First-principles data

With r²SCAN ΔSCF on HSE06 geometries, we obtain for an O atom (bonded to 2 Al at 1.76 to 1.78 Å and 1 Ga at 1.85 Å; 2.0 Å from the defect's centre; 0.5 Å into the amorphous Al2O3 from the interface) at an O vacancy (charge +2; 1.9 Å into the amorphous Al2O3 from the interface) in a stack of amorphous Al₂O₃ film on amorphous InGa₃Zn₂O₈ (remark: atoms' shifts narrowly missed their lab check; one small model of the interface) a core-level O 1s binding-energy shift (relative to the mean line inside the amorphous Al2O3 without the defect) of 0.70 eV.

With LAK ΔSCF on r²SCAN geometries, we obtain for an O atom (neighbours Ga at 1.77 Å (which has 4 O), Ga at 1.82 Å (4 O); 3.6 Å from the defect) at an O vacancy with one H 2.1 Å away (charge -1; as H on metal; the missing O was bonded to 1 Ga and 2 Zn; the metals nearest to the vacant site are Zn at 1.4 Å, Ga at 1.6 Å, Zn at 2.8 Å, Zn at 3.4 Å and Zn at 3.6 Å) in InGaZnO₄ in the amorphous state (remark: not checked against measurements; a learned potential made the glass; metals trap two of the electrons, and in HSE06 such forms are almost never as stable as charge +1; without the cell's charged background, about 0.2 eV higher per unit of positive charge) a core-level O 1s binding-energy shift (relative to its element's mean in the defect-free film) of -0.15 eV.

Calculations on an O atom (bonded to 2 Si at 1.60 to 1.68 Å with an angle of 124°; 3.2 Å from the defect's centre; 4.3 Å into the amorphous SiO2 from the interface) at a Si dangling bond (backed by two O and one Si) with added O (charge -1; 1.8 Å into the amorphous SiO2 from the interface) in a stack of (110)Si/SiO₂ structure with PBEsol ΔSCF on HSE06 geometries (remark: atoms' shifts narrowly missed their lab check; one small model of the interface) yield a core-level O 1s binding-energy shift (relative to the same atom without the defect) of -1.42 eV, an initial-state part of the O 1s shift (relative to the same atom without the defect) of -1.32 eV and a final-state (screening) part of the O 1s shift (relative to the same atom without the defect) of -0.10 eV.

Calculations on Sr on Hf's site next to Ta on Hf's site in monoclinic HfO2 (P21/c) (charge -1, atom: O with 1 Ta at 1.94 Å, 1 Hf at 1.99 Å and 1 Sr at 2.28 Å, 1.9 Å from the defect) with r²SCAN ΔSCF (remark: such values missed their lab check) yield a core-level O 1s binding-energy shift (relative to the same site in the perfect crystal) of -0.25 eV, a core-level O 1s binding-energy shift (relative to the mean over O's sites in the perfect crystal) of -0.49 eV, an initial-state part of the O 1s shift (relative to the same site in the perfect crystal) of -0.21 eV and a final-state (screening) part of the O 1s shift (relative to the same site in the perfect crystal) of -0.04 eV.

Calculations on an O atom (neighbours Zn at 1.93 Å (which has 4 O), Ga at 1.94 Å (4 O), Ga at 1.96 Å (5 O); 3.5 Å from the defect) at interstitial H (charge -1; as H on metal; nearest metals Ga at 1.5 Å, Zn at 2.1 Å, Ga at 2.7 Å, Zn at 2.9 Å and Ga at 3.1 Å) in amorphous gallium zinc oxide with an atomic Ga:Zn ratio of 1:1 with r²SCAN ΔSCF (remark: not checked against measurements; a learned potential made the glass; usually not the lowest form at this charge; without the cell's charged background, about 0.2 eV higher per unit of positive charge) yield a core-level O 1s binding-energy shift (relative to its element's mean in the defect-free film) of -0.68 eV.

With HSE06 ΔSCF, we obtain for an O atom (bonded to 3 Zr at 2.06 to 2.16 Å; 2.2 Å from the defect's centre; 5.6 Å into the amorphous Hf0.5Zr0.5O2 from the interface) at interstitial H (charge +1; 4.6 Å into the amorphous Hf0.5Zr0.5O2 from the interface) in a stack of amorphous Hf₀.₅Zr₀.₅O₂ film on amorphous SiO₂ (remark: atoms' shifts narrowly missed their lab check; one small model of the interface) a core-level O 1s binding-energy shift (relative to the mean line inside the amorphous Hf0.5Zr0.5O2 without the defect) of -0.19 eV.

With HSE06 ΔSCF on r²SCAN+rVV10 geometries, we obtain for an O atom (in CHO; bonded to C, and to Si of the surface) of reacted CO (turned into CH2NO (with NH2 from the slab, on Si)) on NH₂-functionalized α-cristobalite SiO₂(101) (4.9 groups/nm²) (at a coverage of 0.61/nm²) (remark: not checked against measurements; one of several forms of this termination; the surface is metastable, as it has a lower form; other products may be lower) a core-level O 1s binding-energy shift (relative to O bonded to C in gaseous CO) of -5.21 eV.

With HSE06 ΔSCF on r²SCAN geometries, we obtain for interstitial O next to interstitial O in hexagonal La2O3 (P-3m1) (charge -2, on the O site with 6 La at 2.73 Å, atom: O with 1 O at 1.46 Å and 4 La at 2.46 to 3.19 Å, part of the defect) (remark: such values missed their lab check) a core-level O 1s binding-energy shift (relative to the mean over O's sites in the perfect crystal) of 2.63 eV.

Calculations on an O atom (bonded to 3 Al at 1.85 to 1.96 Å; 2.8 Å from the defect's centre; 6.0 Å into the amorphous Al2O3 from the interface) at an O vacancy (charge 0; 3.8 Å into the amorphous Al2O3 from the interface) in a stack of (001)Si/Al₂O₃ structure with r²SCAN ΔSCF on HSE06 geometries (remark: atoms' shifts narrowly missed their lab check; one small model of the interface; includes a wider rearrangement of the stack) yield a core-level O 1s binding-energy shift (relative to the mean line inside the amorphous Al2O3 without the defect) of 0.81 eV.

Calculations on an O atom (bonded to 1 H at 0.98 Å, 1 Ti at 2.18 Å and 2 Zr at 2.32 to 2.50 Å; bonded to the added H; 2.0 Å into the amorphous ZrO2 from the electrode's outer plane) at interstitial H (2.0 Å into the amorphous ZrO2 from the electrode's outer plane) in a stack of TiN(001)/a-ZrO₂/TiN(001) (+5.2 O/nm²) with r²SCAN ΔSCF (remark: atoms' shifts narrowly missed their lab check; one small model of the interface; the shift's zero is unsure by a few tenths of an eV) yield a core-level O 1s binding-energy shift (relative to the mean line 3 to 5.5 Å from the metal in the amorphous ZrO2 without the defect) of 1.78 eV.

Calculations on a S–Mg defect pair (S_O–Mg_Ga) in monoclinic Ga₂O₃ (charge +3, on the O site with 3 Ga at 1.84 to 1.94 Å and the Ga site with 6 O at 1.94 to 2.07 Å, atom: O with 1 S at 1.61 Å, 1 Ga at 1.94 Å and 1 Mg at 2.20 Å, 1.6 Å from the defect) with HSE06 ΔSCF on r²SCAN geometries (remark: such values missed their lab check) yield a core-level O 1s binding-energy shift (relative to the same site in the perfect crystal) of 3.15 eV and a core-level O 1s binding-energy shift (relative to the mean over O's sites in the perfect crystal) of 2.92 eV.

Calculations on a Si–Hf defect pair (Si_Y–Hf_Y) in cubic Y₂O₃ (charge 0, on the Y site with 6 O at 2.25 to 2.33 Å, atom: O with 1 Hf at 2.05 Å and 2 Y at 2.17 to 2.19 Å, 2.1 Å from the defect) with r²SCAN ΔSCF (remark: such values missed their lab check) yield a core-level O 1s binding-energy shift (relative to the perfect crystal) of -0.34 eV, an initial-state part of the O 1s shift (relative to the perfect crystal) of -0.38 eV and a final-state (screening) part of the O 1s shift (relative to the perfect crystal) of 0.04 eV.

With PBEsol ΔSCF on HSE06 geometries, we obtain for an O atom (bonded to 2 Si at 1.61 Å with an angle of 149°; 4.4 Å from the defect's centre; 3.8 Å into the amorphous SiO2 from the interface) at a Si dangling bond (backed by two N and one O) with added O (charge -1; 0.1 Å into the amorphous Si3N4 from the interface) in a stack of Si₃N₄ with an overlayer of SiO₂ (remark: atoms' shifts narrowly missed their lab check; one small model of the interface; a lower structure may be missing) a core-level O 1s binding-energy shift (relative to the same atom without the defect) of -0.40 eV, an initial-state part of the O 1s shift (relative to the same atom without the defect) of -0.43 eV and a final-state (screening) part of the O 1s shift (relative to the same atom without the defect) of 0.03 eV.

With HSE06 ΔSCF, we obtain for an O atom (bonded to 1 H at 0.96 Å and 2 Al at 1.76 to 1.98 Å; bonded to the added H; 1.3 Å into the amorphous Al2O3 from the interface) at interstitial H (charge +1; 0.3 Å into the amorphous Al2O3 from the interface) in a stack of Al₂O₃-covered, arsenic-terminated In₀.₅Ga₀.₅As(001) (remark: atoms' shifts narrowly missed their lab check; one small model of the interface; the alloy is an ordered stand-in; includes a wider rearrangement of the stack) a core-level O 1s binding-energy shift (relative to the mean line inside the amorphous Al2O3 without the defect) of 1.40 eV.

Calculations on an O atom (bonded to 2 Si at 1.58 to 1.74 Å with an angle of 141°; 2.7 Å from the defect's centre; 2.5 Å into the amorphous SiO2 from the Si0.75Ge0.25/SiO2 interface at the channel's upper face) at a Si dangling bond (backed by one Ge, one O and one Si) with added O (charge -1; 0.3 Å into the amorphous SiO2 from the Si0.75Ge0.25/SiO2 interface at the channel's upper face) in a stack of HfO2/SiO2 on Si0.75Ge0.25(001) strained to Si with HSE06 ΔSCF (remark: atoms' shifts narrowly missed their lab check; one small model of the interface; the alloy is an ordered stand-in) yield a core-level O 1s binding-energy shift (relative to the same atom without the defect) of -1.74 eV.

With HSE06 ΔSCF on r²SCAN geometries, we obtain for an O atom (neighbours Zn at 1.95 Å (which has 4 O), Zn at 1.99 Å (4 O), In at 2.07 Å (5 O), In at 2.20 Å (6 O)) in amorphous In-Ga-Zn oxide (In:Ga:Zn = 4:1:1) (defect-free, quenched sample 6) (remark: not checked against measurements; a learned potential made the glass) a core-level O 1s binding-energy shift (relative to its element's mean in the defect-free film) of 0.25 eV.